Simulation summary

Q: What does MEAM (force field) give for orthorhombic intermetallic FeNi₄ in Immm (remark: without LO-TO splitting)?
A: The highest-frequency Γ mode without LO–TO splitting is 312 cm^-1.

Q: What does DFT (PBEsol) give for orthorhombic K₂SnGeTe₄ in Fmm2 (remark: doubtful: the gap is so narrow that the bands may be inverted)?
A: The hole effective mass (harmonic mean over directions) is 0.962 m_0.

Q: What does HSE12s give for trigonal GaBP₂ in P3m1 (ε_biax = -3% in the (0001) plane)?
A: The calculated band gap is 0.48 eV.

Q: What does HISS give for NbRuRhGa in F-43m?
A: The volume per atom is 14.4 Å³/atom.

Q: What does rVV10 give for monoclinic YTeH in C2/m?
A: The ΔH_f is -0.47 eV/atom.

Task: estimate the DFT (PBEsol) result for Hf3ScTa4Ga4 in I4mm.
Answer: D(E) averaged from about 0.4 eV below to about 0.4 eV above E_F 0.763 states/eV per atom, frequency of the highest optical mode at Γ in the computed cell 237.8 cm^-1 and enthalpy of mixing ΔH_mix from the P4/nmm end members ScTaGa and HfTaGa 12.96 meV per atom

Q: What does DFT (r2SCAN) give for tetragonal intermetallic Zr₆Ti₄AgAu in I4/mmm (remark: without LO-TO splitting)?
A: The highest-frequency Γ mode without LO–TO splitting is 227 cm^-1.

Task: estimate the hybrid DFT (HSE06) result for MgCd3F8 in Immm (remark: doubtful: it includes the strain energy of another functional's geometry).
Answer: ΔH_f -2.64 eV/atom

Task: estimate the DFT (r2SCAN) result for orthorhombic intermetallic Zr₃Zn in Pmmm (remark: without LO-TO splitting).
Answer: highest-frequency Γ mode without LO–TO splitting 194 cm^-1

Q: What does r²SCAN+D4 give for rhombohedral Ba₂NF in R3̄m (under an applied pressure of 8 GPa) (remark: doubtful)?
A: The static dielectric constant ε_0 is 64.0.

Q: What does DFT-LDA give for rhombohedral CdPbF₆ (cadmium lead fluoride) in R3̄ (remark: without LO-TO splitting)?
A: The highest-frequency Γ mode without LO–TO splitting is 515 cm^-1.

Task: estimate the rVV10 result for trigonal Pt₃SeS₅ in P3m1.
Answer: volume per atom 19.6 Å³/atom